DFT results

r²SCAN+D3(BJ) gives In$_{2}$Pd (Fm$\bar{3}$m) a volume per atom of 21.4 Å^3/atom.

TM predicts that the (11$\bar{2}$0) surface plane of Cr$_{4}$GeC$_{2}$As (P$\bar{6}$m2) (film thickness 7.3 Å) has a calculated band gap of 0.00 eV.

HSE06+D3(BJ) gives a substitutional Be impurity at the Se site (site 2 of 2) in ε-InSe (1 out of 16) a calculated occupied-unoccupied gap of 0.000 eV.

HSE06 hybrid DFT gives a neutral H interstitial defect in Hg$_{3}$Cd$_{3}$Se$_{2}$Te$_{4}$ (P1) (calculated in a cell of 24 atoms) a calculated max. energy gap near E$_{F}$ of 0.509 eV and a calculated occupied-unoccupied gap of 0.000 eV.